Simulation summary

Within r2SCAN, the point defect Se_{I} (6-fold site) in AgHgSI (#51) (1 out of 8) is found to have a calculated widest DOS gap near the Fermi level E_F of 1.141 eV and a calculated E_LUMO − E_HOMO of 0.179 eV.
Within HSEsol, the (101) surface of W2Cr (#139) (11.6 Å thick) is found to have a calculated bandgap of 0.00 eV.
Within PBEsol, BaAg2BiAs (#129) is found to have a wavenumber of the lowest-lying optical phonon at the Brillouin zone centre (negative if imaginary) of 26.63 cm-1.
The (001) surface of Ca6Pt5Au (#71) (14.7 Å thick) was studied in PBEsol, where its surface energy γ equals 0.87 J/m².
A free-standing 2D crystal of Hf2SnS6 (#162) (3 ML) was studied in HSE06+D3, where its energy of cleavage equals 0.24 J/m².
Within r2SCAN+rVV10, the (001) surface of VMo2 (#12) (13.1 Å thick) is found to have a surface energy γ of 3.32 J/m².
ZrCuGe2 (P4/nmm) was studied in r2SCAN, where its DOS near E_F (about ±0.4 eV) equals 0.362 states/eV per atom.
The point defect V_{Zr}× (site 2 of 2) in Zr4AlC2Sb (#187) (32-atom supercell) was studied in MVS, where its DOS near E_F (about ±0.4 eV) equals 0.454 states/eV per atom.
Within HSEsol, the (10-11) surface of La3Y2 (#166) (9.3 Å thick) is found to have a calculated bandgap of 0.00 eV.
CoPtSi (#216) was studied in r2SCAN, where its DOS near E_F (about ±0.2 eV) equals 0.434 states/eV per atom and its mean Fermi velocity ⟨v_F⟩ equals 6.681 10⁵ m/s.
The point defect Ge_{S} in orthorhombic SiS2 (#72) (1 out of 24) was studied in r2SCAN+D3(BJ), where its substitution energy equals 3.04 eV.
Within PBEsol, LiNbO3-type ZnSnO3 (R3c) (remark: doubtful) is found to have a mean electronic dielectric constant ε_∞ of 4.901 and an orientationally averaged refractive index in the long-wavelength limit of 2.214.
Within MS1, the point defect In_{i}× in ordered In0.5Al0.5P0.75As0.25 (#42) (32-atom supercell, referenced to the pure elements) (remark: doubtful: it includes the strain energy of another functional's geometry) is found to have a defect formation enthalpy ΔH_f of 4.68 eV.
The point defect Lu_{Sc} (10-fold site) in Sc3Pd2 (#148) (1 out of 18) was studied in r2SCAN-L, where its DOS near E_F (about ±0.4 eV) equals 1.078 states/eV per atom.
Within optB88-vdW, the point defect Ba_{Y} in orthorhombic perovskite LaYO3 (doped with 25% barium) is found to have a total magnetic moment per cell of 1 Bohr magnetons and a largest single-site spin moment (m_max) of 0.485 Bohr magnetons.
The (001) surface of SrGeSe3 (#12) (18.8 Å thick) was studied in HSE06 (remark: doubtful: it includes the strain energy of another functional's geometry), where its surface energy γ equals 0.14 J/m².